Simulation summary

compound & space group & functional & B$_0$ [GPa] \\
\hline
ErNi₂Si₂ (erbium nickel silicide) & I4/mmm & DFT-r2SCAN & 151 \\
NdCrTeO6 & P-31c & r2SCAN+U & 154 \\
Ag$_2$CuSnS$_4$ & I$\bar{4}$, tetragonal & DFT-r2SCAN & 66 \\
BaSrInNbO$_6$ & F$\bar{4}$3m, cubic & DFT-r2SCAN & 159 \\
Cr4MnAl & P4/mmm & DFT-r2SCAN & 82 \\
Sc6RhGa5 & Cmmm & DFT-r2SCAN & 92 \\
ScZnGaAl & Pmmm & DFT-r2SCAN & 91 \\
CsRbSe$_3$ & Cmc2$_1$, orthorhombic & r2SCAN+rVV10 & 17 \\
Ti$_4$InGeN$_2$ & P$\bar{6}$m2, hexagonal & DFT-r2SCAN & 164 \\
SrMgAl$_2$Sn & Imm2, orthorhombic & DFT-r2SCAN & 49 \\
Mn$_4$BiSb$_3$ & Pmm2, orthorhombic & DFT-r2SCAN & 52 \\
Sr$_2$MgPd$_3$As$_4$ & P$\bar{4}$m2, tetragonal & DFT-r2SCAN & 83 \\
Y$_3$Mg$_3$IrPt$_2$ & P$\bar{6}$2m, hexagonal & DFT-r2SCAN & 93 \\
Ca$_3$Au$_4$Bi & R$\bar{3}$m, rhombohedral & DFT-r2SCAN & 56 \\
Ti$_2$AgZn$_3$ & P4/mmm, tetragonal & DFT-r2SCAN & 112 \\
La$_2$RuAgZn & P2$_1$/m, monoclinic & DFT-r2SCAN & 52 \\
C$_{12}$H$_{19}$N$_3$O$_2$ & P$\bar{1}$, triclinic & r2SCAN+rVV10 & 12 \\
LaInS2 & P63/mmc & r2SCAN+rVV10 & 44 \\
ZnP$_4$O$_{11}$ & P$\bar{1}$, triclinic & DFT-r2SCAN & 36 \\
Y6C2N & C2/m & r2SCAN+rVV10 & 72 \\
BaCuTe$_2$ & P4/nmm, tetragonal & r2SCAN+rVV10 & 41 \\
Hf2Zn3Al & Pmm2 & DFT-r2SCAN & 124 \\
RbSrPO$_4$ & Pnma, orthorhombic & DFT-r2SCAN & 65 \\
Rb2In2(Te4O10)(TeO3)2 & P-1 & DFT-r2SCAN & 34 \\
VMnRu4Si2 & R-3m & DFT-r2SCAN & 262 \\
PdAu$_6$Zn$_2$ & C2/m, monoclinic & DFT-r2SCAN & 143 \\
Ca$_2$Rh$_2$Cu & Immm, orthorhombic & DFT-r2SCAN & 84 \\
Mg$_2$WMoO$_6$ & P1, triclinic & r2SCAN+U & 184 \\
TiZnInGa & Pmmm & DFT-r2SCAN & 104 \\
SrFe$_2$(PO$_4$)$_2$ & P2$_1$/c, monoclinic & r2SCAN+U & 83 \\
Ba$_2$Ga$_3$Ge$_5$ & P$\bar{4}$m2, tetragonal & DFT-r2SCAN & 55 \\
Fe$_5$Pt$_6$Ge & Immm, orthorhombic & DFT-r2SCAN & 211 \\